the protonolysis reaction SnH(CH3)3(g) + H2(g) → SnH2(CH3)2(g) + CH4(g) was studied in transition-state theory with Eckart tunneling on ωB97M-V//ωB97X-D3(BJ) (remark: this method missed its lab check on rates), where its high-pressure-limit log₁₀(reaction efficiency per collision) at 100 °C equals -39.6, its high-pressure-limit log₁₀(reaction efficiency per collision) at 200 °C equals -32.7, its high-pressure-limit log₁₀(reaction efficiency per collision) at 300 °C equals -27.8 and its high-pressure-limit log₁₀(reaction efficiency per collision) at 400 °C equals -24.2.
substitutional hydrogen on an oxygen site, H_O, in amorphous indium gallium tin oxide (In:Ga:Sn = 4:1:1) (charge +1, with H bonded to Sn at 1.76 Å, and 2.43 Å from the nearest O) was studied in DFT-r2SCAN (remark: a learned potential made the glass; this method's wavenumbers just missed their lab check), where its frequency of the highest harmonic H mode equals 1677 cm^-1 and its Bader charge of H equals -0.39 e.
migration of interstitial F along the Σ5 (310) symmetric tilt grain boundary about [001] in CsCl-structured NiAl was studied in DFT-PBEsol (remark: not checked against measurements), where its defect segregation energy with respect to bulk NiAl (negative = bound) equals -2.17 eV.
Within DFT-r2SCAN, Hf0.25Zr0.75O2:Ga (6.25 cat%) in the monoclinic P21/c phase with compensating V_O on 1.56% of sites (stress-free, one quasi-random Zr23Hf7Ga2O63 cell) (remark: not checked against measurements) is found to have a ΔE relative to the polar Pca2_1 phase of -47.8 meV per formula unit.
gaseous WO2(NEt2)2 (name: bis(diethylamido)dioxotungsten) was studied in G0W0@ωB97X-D3(BJ)//ωB97X-D3(BJ) (remark: not checked against measurements), where its ionization energy of occupied level 19, counted from the highest, degenerate levels grouped equals 16.3 eV, its ionization energy of occupied level 20, counted from the highest, degenerate levels grouped equals 16.8 eV, its ionization energy of occupied level 21, counted from the highest, degenerate levels grouped equals 19.3 eV, its ionization energy of occupied level 22, counted from the highest, degenerate levels grouped equals 21.1 eV, its ionization energy of occupied level 23, counted from the highest, degenerate levels grouped equals 23.1 eV and its ionization energy of occupied level 24, counted from the highest, degenerate levels grouped equals 24.7 eV.
Within rev-vdW-DF2, a 4-atom Pd cluster on monolayer MoTe2 (lowest form found, unreacted with the surface) (remark: the same calculation in r2SCAN+rVV10 missed its lab check; rests on an intact structure that is metastable against reacting with the surface) is found to have a cluster binding energy per atom vs. separated adatoms on the surface (positive = bound) of 0.18 eV, an energy to remove one atom from the cluster as an isolated adatom of 0.32 eV, a formation energy per atom with respect to bulk metal of 1.32 eV, a cluster binding energy per atom with respect to atoms in vacuum (> 0 if bound) of 2.70 eV and an energy required to break up into separate 2- and 2-atom clusters on the surface of 0.99 eV.
Within LAK on r2SCAN geometries, a Zn atom (bonded to 4 O; 3.27 Å from the defect) at interstitial H (charge -1; as a hydroxyl; nearest metals Zn at 2.2 Å, Zn at 2.2 Å, Zn at 2.6 Å, In at 2.7 Å and In at 2.9 Å) in amorphous In-Zn mixed oxide with a molar In-to-Zn ratio of 1:2 (remark: such values missed their lab check; a learned potential made the glass; it may ionize in a larger cell; metals trap two of the electrons, and in HSE06 such forms are almost never as stable as charge +1) is found to have a C_Q (e²qQ/h) of ⁶⁷Zn of 17.5 MHz.
Within DFT-HSE06, S on C's site in 4H-SiC [P63mc] (4H polytype, charge +1, spin 1/2, on the hexagonal site of C, about Cs symmetry, nucleus: Si with 4 C at 1.87 to 1.89 Å, 3.12 Å from the atom with the most spin, mean of 2 alike) (remark: rough, as it's sensitive to the k-mesh; the isotropic part lacks core polarization) is found to have a ²⁹Si isotropic hyperfine coupling constant of -20.0 MHz and an axial spin-dipolar term b of the ²⁹Si A-tensor (A∥ = a_iso + 2b) of -1.37 MHz.
Sr4Ti3O10 in the Ruddlesden-Popper structure with 1 substitutional Pb on the Sr sublattice per 2-formula-unit cell (stress-free, space group P1, the ideal Ruddlesden-Popper cell's axes a ≤ b) was studied in DFT-PBEsol (remark: the same calculation in PBEsol on the r2SCAN+rVV10 structure missed its lab check), where its high-frequency dielectric constant along a equals 6.10, its ε∞ along b equals 6.02 and its ε∞ (E ∥ c) equals 5.86.
wz-GaN:Mg,Zr with 16.7% Mg and 16.7% Zr as percentages of all cation sites ((0001) film at +2% biaxial strain, one quasi-random Ga32Mg8Zr8N48 cell, uniform polarization reversal through the layered hexagonal structure) was studied in DFT-r2SCAN (remark: the same calculation in r2SCAN+rVV10 missed its lab check; real films switch at far lower fields), where its intrinsic coercive field from the maximum slope of the switching path, forward equals 21.0 MV/cm and its backward intrinsic coercive field (maximum-slope estimate from the switching path) equals 21.0 MV/cm.
As replacing In in zincblende indium phosphide [No. 216] (net spin 1 μB at charge +1 and 0 μB at charge 0) was studied in HISS (remark: such values missed their lab check), where its lattice relaxation energy in charge state +1, starting from the relaxed structure of charge state 0 equals 0.20 eV, its electron–phonon coupling strength (Huang–Rhys factor) in charge state +1, from the geometry of charge state 0 equals 8.2, its ħΩ (charge +1, +1/0 configuration coordinate) equals 23 meV, its lattice relaxation energy in charge state 0, starting from the relaxed structure of charge state +1 equals 0.21 eV, its electron–phonon coupling strength (Huang–Rhys factor) in charge state 0, from the geometry of charge state +1 equals 8.6 and its ħΩ (charge 0, +1/0 configuration coordinate) equals 23 meV.
The reaction O-Mo(NtBu)2(NMe2)* + H2O → O-Mo(NtBu)(NHtBu)(NMe2)(OH)* (addition across a double bond; following O-H* + Mo(NtBu)2(NMe2)2 → O-Mo(NtBu)2(NMe2)* + HNMe2; the grafted Mo is bonded to one O of the surface) on α-cristobalite SiO2(101) with 4.9 single silanols per nm² (1.63 nm² cell) was studied in transition-state theory on rev-vdW-DF2//r2SCAN+rVV10 (remark: not checked against measurements), where its log10 of the rate constant in s⁻¹ from the adsorbed state at 300 °C equals 8.7 and its log10 of the rate constant in s⁻¹ from the adsorbed state at 400 °C equals 9.3.
An O atom (bonded to 1 In and 2 Ga; 3.57 Å from the defect) at an O vacancy with one H 2.4 Å away (charge -1; as H on metal; the missing O was bonded to 1 In, 1 Ga and 2 Zn; the metals nearest to the vacant site are Zn at 1.5 Å, Zn at 1.6 Å, In at 2.0 Å, Ga at 3.0 Å and Ga at 3.6 Å) in amorphous indium gallium zinc oxide with an atomic ratio of In:Ga:Zn = 1:1:2 was studied in HSE06 on r2SCAN geometries (remark: such values missed their lab check; a learned potential made the glass; it may ionize in a larger cell; metals trap two of the electrons, and in HSE06 such forms are almost never as stable as charge +1; includes a lasting rearrangement of the glass), where its ¹⁷O C_Q equals 4.32 MHz.
Within r2SCAN+rVV10, PH3 adsorbed on the β-Si3N4(0001) surface bearing 6.0 Cl and 6.0 NH groups per nm² (coverage 0.67 per nm², intact) is found to have a net atoms-in-molecules (Bader) charge on the adsorbate of 0.01 e and a vacuum level shift ΔE_vac due to adsorption of -0.12 eV.
Within DFT-r2SCAN, H_i near the interfaces of the ZrO2/SiO2/Si(001) stack (1.0 Å into the amorphous ZrO2 from interface 3, the second interface of SiO2 with ZrO2, bonded to 1 O at charge +1, bonded to 2 Zr at charge -1) (remark: one site in one model; one charge is only metastable; the H stays a proton, with its electrons on the stack's own atoms; the same calculation in HSE06 missed its lab check) is found to have an E(+1/0) − EV, with EV of Si of 1.58 eV.
Within r2SCAN+rVV10, the reaction In(CH3)3(g) + H* → In(CH3)2* + CH4(g) (exchange with a surface group; the molecule's C atom bonds to the surface group's H atom, and the rest of the molecule stays on the surface) at a surface N atom on hydrogen-terminated InN(000-1) surface (H on three top atoms in four, 1.30 nm² cell) (remark: not checked against measurements) is found to have an adsorption energy before reaction (negative if bound) of -1.84 eV, an energy change on going from the separated reactants to the separated products of -1.24 eV and a ΔE_rxn from the separated reactants to the adsorbed products, prior to desorption of -0.97 eV.
Hf replacing Ga in gallium antimonide-I (charge +1, no free-carrier scattering, 1e20 defects/cm³) was studied in PBEsol (partly with r2SCAN force constants) + T-matrix and Boltzmann transport (remark: the same calculation in r2SCAN missed its lab check on dopants that give free carriers; the defect's scattering is probably a little low; the host's gap nearly or wholly closes in this functional), where its suppression of the phonon thermal conductivity at 300 K equals 62 % and its increase in thermal resistivity at 300 K equals 54 m K/kW.
A free-standing (001) slab, 1.88 nm thick, of iridium monosilicide [No. 62] (24 atomic layers, both faces Si-terminated and cut 0.89 Å above the next Ir layer, 300 K, current along [010]) was studied in RPBE on rescaled r2SCAN geometries (remark: not checked against measurements), where its width-normalized ballistic conductance at ΔEF = -0.2 eV equals 13.3 G₀/nm, its width-normalized ballistic conductance at ΔEF = -0.1 eV equals 14.3 G₀/nm, its width-normalized ballistic conductance at ΔEF = +0.1 eV equals 15.3 G₀/nm and its width-normalized ballistic conductance at ΔEF = +0.2 eV equals 15.6 G₀/nm.
Within PBEsol on HSE06 geometries, a defect pair of substitutional S and substitutional Sn in silicon-I (charge +1, spin 1/2, about C3v symmetry, nucleus: Si with 4 Si at 2.35 to 2.36 Å, 3.86 Å from the atom with the most spin, mean of 3 alike) (remark: probably depends on the cell's size) is found to have a ∫(ρ↑ − ρ↓) dV over the atom's Voronoi cell of 0.007 electrons.
The band of the antisymmetric N-H stretch of NH2 bonded to Al and Hf (one mode per cell) at the reacting site before the step N-H* + N-Hf(NH2)3* → (N)2Hf(NH2)2* + NH3 (earlier: HfCl4 binds at N-H and loses Cl as HCl, then NH3 replaces the grafted group's Cl with NH2, releasing HCl (three times)) on AlN(10-10), with one NH2 on each top Al and one H on each top N (0.9 nm² cell) was studied in r2SCAN+rVV10 (remark: not checked against measurements), where its IR intensity per cell with the field normal to the surface equals 0.1 km/mol.
Within BEEF-vdW on rev-vdW-DF2 geometries, an ordered monolayer of the carboxylic acid C12H24O2 (R-COOH → RCOO* + H*, R = undecyl, H* on a surface anion) on bare monoclinic ZrO2(-111) (remark: this kind of calculation missed its lab check) is found to have a preferred areal density based on per-molecule energy (2.25 versus 4.51) of 2.25 molecules/nm².
Within ωB97M-V/SMD//B3LYP-D4, the aqueous cleavage of the Si-Ge bond of SiF3-Ge(SiH3)3 (a cluster model of SiGe) by HF2⁻ (3 further explicit waters, etchant at 1 mol/L, associative path) (remark: this method missed its lab check; the vibrations don't confirm a saddle; ωB97M-V's barriers for Ge and SiGe are far above those from measured etch rates) is found to have a Δ‡G at 25 °C (greatest increase from the reactants or any preceding local minimum) of 19.6 kJ mol⁻¹, a base-10 logarithm of the per-bond Eyring rate in s⁻¹ at 25 °C and an etchant concentration of 1 mol L⁻¹ of 9.4 and a log_10 of the per-bond second-order Eyring rate constant (M⁻¹ s⁻¹) at 25 °C in the dilute limit of 9.4.
perovskite-phase BaTiO3 with 1 gallium and 1 tantalum co-substituted for titanium in every 8 formula units (lowest arrangement found, stress-free, space group Cm) was studied in r2SCAN+rVV10 (remark: not checked against measurements), where its average Ba–ligand bond length equals 2.833 Å, its shortest bond distance involving barium equals 2.755 Å, its effective coordination number (ECN) of barium equals 11.9, its largest deviation of Ba from its ideal lattice site equals 0.11 Å, its average Ti–ligand bond length equals 1.957 Å and its shortest bond distance involving titanium equals 1.845 Å.
a bilayer of WSSe (S-W-Se from the bottom) on WSSe (Se-W-S from the bottom) sliding from AbA BcB to AbA CaC stacking (at -4% biaxial strain, sites lettered from the bottom, anions in capitals) was studied in DFT (LDA) (remark: not checked against measurements; the LDA lacks long-range dispersion), where its interlayer adhesion energy equals 12.22 meV/Å^2.
A defect pair of Mg replacing Zn and W replacing In in IGZO [No. 10] (Ga and Zn ordered in rows, charge +1, spin 1, on the In site with 6 O at a mean 2.19 Å, about C1 symmetry, nucleus: In with 6 O at 2.14 to 2.24 Å, 3.34 Å from the atom with the most spin, mean of 2 alike) was studied in DD-PBE0 on HSE06 geometries (remark: sensitive to the k-mesh; the isotropic part lacks core polarization), where its A_iso(¹¹⁵In) equals 234 MHz and its ¹¹⁵In anisotropic HF coupling A_aniso (A∥ = A_iso + 2A_aniso) equals 2.67 MHz.
Within DFT-r2SCAN, the oxygen-vacancy–fluorine complex near the interface of o-HfO2(100) grown on a-SiO2 (0.3 Å into the orthorhombic HfO2 from interface 1) (remark: one site in one model; shallow levels aren't counted) is found to have a stable charge across the gap of orthorhombic HfO2 of 1 e.
the SiCl2F* → SiCl2* + F* step on ZrSi2(021) with Si termination and axes c < a < b was studied in r2SCAN+rVV10//rev-vdW-DF2 (remark: not checked against measurements), where its reaction energy with each species adsorbed separately equals -0.14 eV.
Within a mean-field microkinetic model on RPBE//rev-vdW-DF2 (worse than guessing on published processes), thermal Rh ALD on Rh(211) using Rh(EtCp)(chd) and H2O (doses: 10 Pa for 2 s then 100 Pa for 10 s, with 5 s purges, chd: 1,3-cyclohexadiene) (remark: this model missed its lab check; every site acts as a step edge in the model; the precursor already loosens a ligand as it lands; the model has no sink for the precursor's carbon, so any that stays limits growth; no growth of Rh, with solid C favoured; that may be false, as this functional puts deposition too far uphill; a gap in growth may be false, as a full layer can jam in the model) is found to have a net Rh growth per cycle at 100 °C of 0.00 atoms/nm².
a 6-atom Mn cluster on bare TaC(100) (lowest heaped or upright form) was studied in r2SCAN+rVV10, where its minimum Mn-Mn interatomic distance in the cluster equals 2.59 Å, its shortest bond length to surface C equals 1.97 Å, its cluster charge by Bader (QTAIM) partitioning equals 1.46 e, its total Hirshfeld spin moment of the cluster equals 0.1 Bohr magnetons and its energy to detach the cluster from the support with its shape held frozen (positive if bound) equals 11.40 eV.
Within HSE06 ΔSCF on r2SCAN+rVV10 geometries, a C atom (bonded to 3 H and C) of intact adsorbed acetic acid on hydroxylated m-HfO2(-111) with 2.3 terminal OH, 2.3 bridging OH and 2.3 H2O per nm² (coverage 0.76 per nm²) (remark: its lab check passed, but had no case like this; at best metastable, as a reacted form is lower) is found to have a C 1s BE (vs. E_vac of the adsorbate-free surface, one-point calibration to experiment) of 290.95 eV.
Within DFT-HSE06, Os replacing In in cubic indium oxide (charge +1, spin 1, on the In site with 6 O at a mean 2.18 Å, about Ci symmetry, nucleus: Os with 6 O at 1.99 to 2.05 Å, part of the defect and with the most spin) (remark: transition-metal guests' couplings missed their lab check; much of the isotropic part may be the PAW potential's error; the PAW potential made test molecules' isotropic parts too large; the orbital term is left out, and may be large; the isotropic part lacks core polarization; in a test radical the isotropic part was over 25% off the all-electron value) is found to have a principal value of A(¹⁸⁹Os) with the smallest absolute value of -251 MHz, an intermediate-magnitude principal value of the ¹⁸⁹Os hyperfine tensor of -365 MHz and a largest-magnitude principal value of the ¹⁸⁹Os hyperfine tensor of -379 MHz.
Within optB88-vdW on rev-vdW-DF2 geometries, an ordered monolayer of the carboxylic acid C13H10O2 (R-COOH → RCOO* + ½ H2, R = biphenyl-4-yl) on clean platinum (111) surface (4.28 molecules per nm², 2 per cell) (remark: not checked against measurements) is found to have a SAM formation energy per molecule vs the unfunctionalized surface and gas-phase precursor (negative if exothermic) of -1.19 eV.